Calculated properties

PBEsol gives the (10-11) surface of AlP3 in R-3m (10.2 Å film) a surface energy γ of 0.58 J/m2.
r2SCAN gives Hf substituting for Ti (site 2 of 2) in Ti3MoCo2Si3 in Amm2 (1 in 12) an average DOS within approximately ±0.4 eV of the Fermi level of 0.527 states/eV per atom.